First-principles data

DFT (LDA) predicts that CaTi2Au3 (P4/mmm) has a magnetization M of 0.07 μB per atom.

DFT (r2SCAN) predicts that MnAg2AuS4 (I-42m) has a magnetization M of 0.26 μB per atom.

MGGAC predicts that MnCo5Pt2 (I4/mmm) has a magnetization M of 1.73 μB per atom.

r²SCAN+rVV10 gives Rh4Co (I4/m) a magnetization M of 0.70 μB per atom.